Computed values

Formula & Symmetry & System & Theory & Remark & Result \\
\hline
(101) surface of α-cristobalite SiO$_2$ with a single-silanol density of 4.9 nm⁻² & - & etch step (*NH)(*O)2SiF + HF(g) + H2O(g) → (*NH)(*O)SiF2 + *OH + H2O(g) (HF breaking the Si-O back bond, with H2O as the proton's relay; NH in place of one of the site's O neighbours), 1.63 nm² cell & HSE06-D3(BJ)//r²SCAN+rVV10 with a CCSD(T) cluster correction & not checked against measurements & co-adsorption energy of both molecules before reaction (negative if bound) -1.07 eV; reaction energy (from the separated reactants to the separated products) 0.28 eV; reaction energy (from the separated reactants to the adsorbed products, before desorption) -0.41 eV \\
vacuum-separated Hf$_{0.5}$Zr$_{0.5}$O$_2$ (101) slab containing 16 cation planes and constructed from the non-centrosymmetric orthorhombic structure (space group Pca2_1) & - & polar axis c, Hf and Zr in alternate planes, bare & r²SCAN on r²SCAN+rVV10 geometries & not checked against measurements; unsure, as the film's gap is nearly or fully closed in r2SCAN+rVV10; includes the effect of the field from its faces' net charge; it may have no barrier to the lower form; only metastable & excess energy per surface area (mean of both faces, relative to the crystal) 2.167 J/m²; energy relative to the bulk monoclinic (P21/c) phase 365.7 meV per cation \\
monoclinic HfO$_2$ & P2$_1$/c, #14 & $\mathrm{Cr_{Hf}}$, net spin 1 μB at charge +1 and 2 μB at charge 0 & HSE & such energies were too low in their lab check & vertical emission energy if radiative (electron capture at charge +1) 3.73 eV \\
non-crystalline InGaZnO$_4$ & - & O atom (bonded to 4 Zn; 3.91 Å from the defect) at interstitial H (charge -1; as a hydroxyl; nearest metals Ga at 2.4 Å, Zn at 2.6 Å, In at 2.8 Å, Ga at 3.1 Å and Zn at 3.3 Å) & r²SCAN & not checked against measurements; a learned potential made the glass; metals trap two of the electrons, and in HSE06 such forms are almost never as stable as charge +1; includes a lasting rearrangement of the glass; without the cell's charged background, about 0.2 eV higher per unit of positive charge; with the core hole its sign may differ & initial-state O 1s binding-energy shift (relative to its element's mean in the defect-free film) 0.01 eV; initial-state O 1s binding-energy shift (relative to the same atom without the defect) -0.02 eV \\
P4mm BaTiO$_3$(001) ferroelectric capacitor with RuO$_2$-terminated SrRuO$_3$(001) top and bottom electrodes in short circuit & - & 17 cation planes thick, ending in BaO, cubic perovskite SrRuO3 strained to fit the film, abrupt single-domain model, with Pb in place of all the outermost cations at its top interface, polarized toward the top interface & HSE06 band edges on the r²SCAN+rVV10 line-up & this method missed its lab check; sensitive to spin & electron barrier (interface that the polarization points away from) 1.48 eV; electron barrier (interface that the polarization points toward) 0.75 eV; hole barrier (interface that the polarization points away from) 1.83 eV; hole barrier (interface that the polarization points toward) 2.57 eV \\
non-crystalline Ga$_2$O$_3$ & - & O atom (bonded to 4 Ga; to 3 Ga without the defect; 3.07 Å from the defect) at an O vacancy holding one H (charge -1; as H on metal; the missing O was bonded to 3 Ga; nearest metals Ga at 1.1 Å, Ga at 1.6 Å, Ga at 2.5 Å, Ga at 3.1 Å and Ga at 3.4 Å) & r²SCAN & such values missed their lab check; a learned potential made the glass; metals trap two of the electrons, and in HSE06 such forms are almost never as stable as charge +1 & quadrupole coupling C_Q of ¹⁷O -2.27 MHz; field-gradient asymmetry η 0.68 \\
Si & Fd$\bar{3}$m, #227 & ordered alloy with boron at a site fraction x = 1/16 on the silicon sublattice, neutral Si15B cell of symmetry F-43m, in tension along [111], other stresses relaxed & r²SCAN & - & volume change (at 15% tensile strain) 10.5 %; volume change (at 16.2% tensile strain) 11.6 %; volume change (at 17.5% tensile strain) 12.7 %; volume change (at 18.8% tensile strain) 13.9 %; volume change (at 20% tensile strain) 15.1 % \\
wurtzite ZnO with Ca on 4.17% of the cation sites & - & stress-free, one quasi-random Zn46Ca2O48 cell & GGA-PBEsol & the same calculation in r2SCAN+rVV10 missed its lab check & optical permittivity perpendicular to c 5.05; optical permittivity along c 5.11 \\
NiAl & Pm-3m & randomly placed interstitial C atoms, 6.1 per 100 lattice sites, begun on the site that a learned potential chose, atoms at rest, averaged over directions & r²SCAN + Kubo-Greenwood on PBEsol geometries & not checked against measurements; the interstitials may not be on their most stable site; another site could change it twofold or more; many interstitials left their starting site & residual resistivity 89.9 μΩ cm; residual resistivity per defect concentration 15 μΩ cm per % of sites \\
gas-phase bond fission of WOCl$_3$ yielding WCl$_3$ + O & - & - & PBE0-D3(BJ)//ωB97X-D3(BJ) & not checked against measurements & bond dissociation energy at 0 K 6.83 eV \\
the reaction CCCCC* → CCC* + C2* on Si-terminated MnP-type RhSi(011) (axes b < a < c) & - & - & optB88-vdW//rev-vdW-DF2 & the same calculation in rev-vdW-DF2 missed its lab check; a much lower path may exist & activation barrier from the adsorbed reactant 1.83 eV \\
non-crystalline In$_2$O$_3$ & - & O atom (bonded to 3 In; 3.93 Å from the defect) at an O vacancy holding two H (charge +2; as one H on metal and a hydroxyl; the missing O was bonded to 4 In; nearest metals In at 2.1 Å, In at 2.5 Å, In at 2.8 Å, In at 2.9 Å and In at 3.5 Å) & LAK on r²SCAN geometries & such values missed their lab check; a learned potential made the glass & quadrupole coupling C_Q of ¹⁷O 4.37 MHz \\
clean Mo(110) & - & Cl atom (in Cl4W; bonded to W, and to 3 Mo of the surface) of the adsorbed product of the step WCl5 → WCl4* + Cl*, coverage 0.89 per nm² & RPBE ΔSCF on r²SCAN+rVV10 geometries & its lab check passed, but had no case like this; the product may have lower forms & core-level Cl 2p3/2 binding energy (from the Fermi level, calibrated to one measured line) 199.54 eV \\
Ta in place of one Al atom in the top plane of the Al/Co-terminated CoAl(110) surface & - & - & RPBE on rescaled rev-vdW-DF2 geometries & the same calculation in rev-vdW-DF2 missed its lab check on pure metals & substitution energy (Ta taken from solid Ta, Al returned to solid Al) 0.56 eV; segregation energy (from the like site 4.1 Å deep, negative if this site is favored) -0.07 eV \\
isolated H adatom on Ru(0001) & - & - & r²SCAN+rVV10 & not checked against measurements; the program warned about an electronic state & adsorption energy from the free atom (negative if bound) -3.055 eV \\
Si$_{0.5}$Ge$_{0.5}$(100)-(2×1) with H-capped dimers (one H per dimer atom) and adsorbed SiBr$_4$ & - & coverage 0.82 per nm², intact & r²SCAN+rVV10 & not checked against measurements; one random arrangement of the alloy & adsorption energy (negative if bound) -0.38 eV \\